First-principles data

compound; case; theory; remark; result
aqueous conversion of [SiO(C2H2O3)(OH)2]²⁻ (tetrahedral, singlet, ligand bound by 1 alcohol O) to [Si(C2H2O3)(OH)4]²⁻ (trigonal bipyramidal, singlet, ligand bound by 1 alcohol O); "balanced by liquid water; ligand, in any protonation state: glycolate"; PBE0-D3(BJ)/SMD//B3LYP-D4 with no outer waters; not checked against measurements; ΔG°(25 °C) 14.6 kJ/mol
Ce-substituted HfO₂ (monoclinic, P21/c) with a Ce cation fraction of 6.25%; stress-free, one quasi-random Hf30Ce2O64 cell; hybrid DFT (HSE06); not checked against measurements; "shortest pseudocubic lattice parameter 5.156 angstrom; intermediate pseudo-cubic cell parameter 5.191 angstrom; long-axis lattice parameter of the pseudocubic cell 5.331 angstrom"
polar orthorhombic (Pca21) HfO2 with Ga on 12.5% of the cation sites and Ta on 12.5% of the cation sites; stress-free, one quasi-random Hf24Ga4Ta4O64 cell; r2SCAN+rVV10; -; "average Bader charge of Ga 2.02 e; average Bader charge of Hf 2.73 e; average Bader charge of Ta 3.04 e; average Bader charge of O -1.34 e"
bare (110) face of molybdenum; "MoCl5 adsorbed on a full inhibitor layer of tris(dimethylamino)(methyl)silane (bound by SiMe(NMe2)3 → SiC5H15N2* + C2H6N*; 1.3 per nm²), 1.54 nm² cell"; transition-state theory on rev-vdW-DF2//r2SCAN+rVV10; "not checked against measurements; the adsorbed precursor is ionized, so this holds only at about one per cell; with estimated vibrations"; "Arrhenius activation energy for molecular desorption (400 °C) 1.71 eV; log10 of the rate coefficient for molecular desorption in s⁻¹ at 250 °C 0.4; log10 of the rate coefficient for molecular desorption in s⁻¹ at 400 °C 4.1; log10 of the rate coefficient for molecular desorption in s⁻¹ at 550 °C 6.4"